DFT results

According to transition-state theory on rev-vdW-DF2//r²SCAN+rVV10, the reaction O-H* + Mo(NtBu)2(NMe2)2 → O-Mo(NtBu)2(NMe2)* + HNMe2 (Mo(NtBu)2(NMe2)2 = bis(tert-butylimido)bis(dimethylamido)molybdenum) at a full inhibitor layer of butylphosphonic acid (bound by BuPO3H2 + OH* → PC4H10O3* + H2O; 5.4 per nm²) on amorphous Al$_{2}$O$_{3}$ with 7.2 OH per 100 Å² of surface (1.11 nm² supercell, gas pressure 10 Pa) (remark: not checked against measurements; crowded by its periodic images; from a constrained structure, not a true saddle; one patch of a glass that a learned potential made; the final products' energy is unknown; the reference layer relaxed to a lower form; the slab has a lower form; with estimated vibrations) has a base-10 logarithm of the per-site net rate in s⁻¹ at 150 °C, assuming no competing reactions of -222.2, a base-10 logarithm of the per-site net rate in s⁻¹ at 250 °C, assuming no competing reactions of -180.9 and a base-10 logarithm of the per-site net rate in s⁻¹ at 350 °C, assuming no competing reactions of -152.7.
According to transition-state theory on rev-vdW-DF2//r²SCAN+rVV10, the reaction Mo(CO)6 → Mo(CO)5* + CO at a full inhibitor layer of benzotriazole (bound by benzotriazole + OH* → C6H4N3* + H2O; 2.1 per nm²), less one molecule per cell, on amorphous SiO$_{2}$ with 4.1 OH per 100 Å² of surface (1.45 nm² supercell, gas pressure 10 Pa) (remark: not checked against measurements; one patch of a glass that a learned potential made; the reference layer relaxed to a lower form; the slab has a lower form; with estimated vibrations) has a base-10 logarithm of the per-site net rate in s⁻¹ at 150 °C, assuming no competing reactions of -10.3, a base-10 logarithm of the per-site net rate in s⁻¹ at 250 °C, assuming no competing reactions of -8.2 and a base-10 logarithm of the per-site net rate in s⁻¹ at 350 °C, assuming no competing reactions of -6.8.
At the transition-state theory on optB88-vdW//r²SCAN+rVV10 level, the reaction iPrOH → C3H7O* + H* (by C-H scission; iPrOH = isopropanol) on clean W(110) (1.13 nm² supercell, gas pressure 10 Pa) (remark: r2SCAN+rVV10 missed its lab check on sticking probabilities; a lower path may exist; assumes that the H is carried off; with estimated vibrations) shows a base-10 logarithm of the per-site net rate in s⁻¹ at 150 °C, assuming no competing reactions of 4.4, a base-10 logarithm of the per-site net rate in s⁻¹ at 250 °C, assuming no competing reactions of 4.0, a base-10 logarithm of the per-site net rate in s⁻¹ at 350 °C, assuming no competing reactions of 3.5 and a base-10 logarithm of the per-site net rate in s⁻¹ at 450 °C, assuming no competing reactions of 3.1.
According to transition-state theory on rev-vdW-DF2//r²SCAN+rVV10, the reaction C4H10N* → C4H8 + NH2* at a full inhibitor layer of butylamine (bound by BuNH2 → C4H10N* + ½ H2; 5.9 per nm²) on clean Mo(110) (in-plane cell area 1.54 nm²) (remark: r2SCAN+rVV10 missed its lab check on layers' densities and losses; a lower path may exist; the loss may only thin the layer; with estimated vibrations) has a base-10 logarithm of the per-site net rate in s⁻¹ at 150 °C, assuming no competing reactions of -3.8, a base-10 logarithm of the per-site net rate in s⁻¹ at 250 °C, assuming no competing reactions of -0.3, a base-10 logarithm of the per-site net rate in s⁻¹ at 350 °C, assuming no competing reactions of 2.0 and a base-10 logarithm of the per-site net rate in s⁻¹ at 450 °C, assuming no competing reactions of 3.7.